{"formula": "solid Cd(tmeda)(C8H4F3O2S)2 (C8H4F3O2S has SMILES O=C(C=C([O-])C(F)(F)F)c1cccs1)", "case": "molecular crystal, sp. gr. P21/c, Z(primitive) = 4", "xc": "r²SCAN+rVV10//rev-vdW-DF2", "remark": "the same calculation in rev-vdW-DF2 missed its lab check on differences between like compounds", "sublimation energy at 0 K without ZPE [kJ mol⁻¹]": 201.6, "ΔH_sub(298 K) estimated as ΔE_static − 2RT [kJ mol⁻¹]": 196.7}
{"formula": "solid Fe(C14H8F6) (C14H8F6 has SMILES FC1(F)C(F)(F)C(F)([c-]2cccc2)C1(F)[c-]1cccc1)", "case": "molecular crystal, space group P21/c, 4 formula units per primitive cell", "xc": "r²SCAN+rVV10//rev-vdW-DF2", "remark": "the same calculation in rev-vdW-DF2 missed its lab check on differences between like compounds", "sublimation energy at 0 K without ZPE [kJ mol⁻¹]": 117.9, "enthalpy of sublimation at 298 K [kJ mol⁻¹]": 112.9}
{"formula": "solid Sn(C12H20P)2 (C12H20P has SMILES CC(C)(C)c1ccc(C(C)(C)C)[p-]1)", "case": "molecular solid, space group P21/c, 8 f.u. per primitive cell, ordered approximation to the disordered crystal", "xc": "rev-vdW-DF2", "remark": "this method missed its lab check on differences between like compounds; this functional's sublimation energies depend on the pseudopotentials", "sublimation energy at 0 K without ZPE [kJ mol⁻¹]": 142.2, "ΔH_sub(298 K) estimated as ΔE_static − 2RT [kJ mol⁻¹]": 137.2, "negative of the intermolecular lattice energy [kJ mol⁻¹]": 150.1, "negative of the intramolecular strain energy in the crystal [kJ mol⁻¹]": -7.9}